Task: estimate the DFT (PBEsol) result for Ga2AlNP2 (space group I-4m2).
Answer: m_e* 0.15 m_0

Task: estimate the vdW-DF-cx result for a selenium dopant on a copper site (site 2 of 2) in BaCu3O4 (space group Cmmm) (1 in 12) (remark: doubtful: it includes the strain energy of another functional's geometry).
Answer: ΔE_sub 1.07 eV

Task: estimate the MS-B86bl result for CrPd6Ru2 (space group Immm) (remark: doubtful: it includes the strain energy of another functional's geometry).
Answer: mixing energy relative to CrRu8 and CrPd8 in the I4/mmm structure 89.19 meV/atom

Q: What does DFT (PBEsol) give for a tungsten dopant on a bismuth site in Ag2SnBiTe4 (space group P2/m) (1 in 4) (remark: doubtful: a missing or small moment may come from starting with too little spin, or none)?
A: The ΔE_sub is 2.25 eV.

Task: estimate the DFT-LDA result for a hafnium dopant on a gallium site (4-fold site) in Ca2Ga2O5 (space group Ima2) (1 in 8) (remark: doubtful: it includes the strain energy of another functional's geometry).
Answer: ΔE_sub -1.78 eV

Q: What does r2SCAN meta-GGA give for a (10-11) film of IrRh2In4 (about 8 Å thick (on the ordered crystal's own axes), with Al for the outermost In)?
A: The D(E) averaged from about 0.2 eV below to about 0.2 eV above E_F is 0.489 states/eV per atom.

Task: estimate the SOGGA11 result for a neutral platinum vacancy defect (5-fold site) in Zr2RuPt3Si4 (space group P-4m2) (30-atom cell).
Answer: D(E) averaged from about 0.4 eV below to about 0.4 eV above E_F 0.340 states/eV per atom

Q: What does BLYP give for V5Cr4Ni (space group P4/mmm)?
A: The D(E) averaged from about 0.2 eV below to about 0.2 eV above E_F is 1.038 states/eV per atom.

Task: estimate the r2SCAN+SOC result for the Hf3Zr6N (110) surface (space group Cmc21) (8.3 Å film).
Answer: surface energy per unit area 1.87 J m-2

Task: estimate the HSE06 hybrid DFT result for a neutral platinum-on-manganese antisite in MnPt4Pd3 (space group I4/mmm) (32-atom cell).
Answer: D(E) averaged from about 0.4 eV below to about 0.4 eV above E_F 0.603 states/eV per atom, spin polarization ratio near the Fermi energy -35.68 % and largest on-site spin moment 4.381 μ_B

Task: estimate the MACE-MPA-0 (machine-learned potential) result for LaPdCuSn2 (space group P4/nmm).
Answer: E_form -0.66 eV atom⁻¹

Q: What does HSE06 hybrid DFT give for the MgSc3Fe2 (110) surface (space group P4/mmm) (8.8 Å film)?
A: The calculated energy band gap is 0.00 eV.

Task: estimate the HSE06 hybrid DFT result for the MnAu4Ag (101) surface (space group P4/mmm) (12.5 Å film) (remark: not the ground state).
Answer: D(E) averaged from about 0.2 eV below to about 0.2 eV above E_F 0.249 states/eV per atom and largest on-site spin moment 4.522 μ_B

Q: What does r2SCAN meta-GGA give for an arsenic dopant on a silicon site in Ir2Si (space group Pnma) (1 in 8)?
A: The ΔE_sub is 2.02 eV.

Task: estimate the HSE12s result for Sn substituting for Ga (site 1 of 5) in Ba2CuGa7 (space group Cmm2) (1 in 21) (remark: doubtful).
Answer: D(E) averaged from about 0.4 eV below to about 0.4 eV above E_F 0.295 states/eV per atom

Task: estimate the r2SCAN meta-GGA result for LaY4 (space group R-3m).
Answer: volume per atom 33.9 Å^3/atom

Q: What does DFT-LDA give for the ordered Sr3In0.5Al0.5 (100) surface (space group I4/mmm) (5.7 Å film)?
A: The work function is 1.75 eV.

Task: estimate the r2SCAN meta-GGA result for a molybdenum dopant on a tin site in LiNbO3-type ZnSnO3 (1 in 8).
Answer: calculated width of the largest electronic gap close to E_F 2.046 eV and calculated E_gap (HOMO-LUMO) 0.189 eV
Experiment gives undoped ZnSnO3 (R3c) a band gap of 3.4 eV.

Q: What does DFT (PBEsol) give for Ge2Si7C (space group Cm)?
A: The volume per atom is 18.7 Å^3/atom.

Q: What does WC give for a neutral lanthanum-on-strontium antisite in Sr2Ca3LaTe6 (space group C2/m) (36-atom cell, from the pure elements) (remark: doubtful: it includes the strain energy of another functional's geometry)?
A: The formation energy is 0.78 eV.

Task: estimate the DFT (PBEsol) result for the Y3Se2S2 (001) surface (space group C2/m) (20.4 Å film).
Answer: surface energy per unit area 0.52 J m-2

Q: What does SG4 give for LaTeO4F (space group C2/m) (remark: doubtful)?
A: The orientationally averaged effective hole mass (harmonic average) is 4.344 m_0.

Q: What does HSE06 hybrid DFT give for a neutral arsenic vacancy defect (site 2 of 7) in In3Al5PAs7 (space group Pm) (32-atom cell)?
A: The calculated width of the largest electronic gap close to E_F is 0.716 eV and the calculated E_gap (HOMO-LUMO) is 0.000 eV.

Q: What does DFT (PBEsol) give for Ta4Nb3C7 (space group R-3m)?
A: The incompressibility is 334 GPa.

Task: estimate the PET-OMAD-S (machine-learned potential) result for a neutral indium-on-gallium antisite (site 2 of 3) in In3Ga3AlSb7 (space group Cm) (42-atom cell, from the pure elements).
Answer: formation energy 0.06 eV

Q: What does PBEsol+DMFT give for a neutral fluorine interstitial in PdTl2F5 (space group P4/mmm) (32-atom cell)?
A: The largest local d moment surviving at long times in the paramagnet is 0.526 μ_B and the maximum instantaneous local moment of a d shell is 1.141 μ_B.

Q: What does PET-MAD-S 1.6+D3(BJ) (machine-learned potential) give for SrTiF6 (space group R-3m)?
A: The lowest ω_opt(Γ) (< 0 if imaginary) is -69.45 cm⁻¹.

Q: What does r2SCAN meta-GGA give for a neutral tantalum vacancy defect (next to 8 W) in Ta4W3Ru (space group Pmmm) (32-atom cell)?
A: The D(E) averaged from about 0.4 eV below to about 0.4 eV above E_F is 0.590 states/eV per atom.

Task: estimate the PBEsol+DMFT result for a neutral interstitial lithium atom in InMnGaF6 (space group P312) (27-atom cell).
Answer: largest local d moment surviving at long times in the paramagnet 4.917 μ_B and maximum instantaneous local moment of a d shell 4.925 μ_B

Q: What does MS0 give for Ca2Pb2TeS3 (space group I4/mmm)?
A: The volume per atom is 27.5 Å^3/atom.

Task: estimate the HSE06 hybrid DFT result for the Co2V2O7 (110) surface (space group C2/m) (9.8 Å film).
Answer: ionization energy 7.78 eV

Task: estimate the HSE06 hybrid DFT result for the ZrIrCu (100) surface (space group Cmcm) (4.2 Å film).
Answer: calculated energy band gap 0.00 eV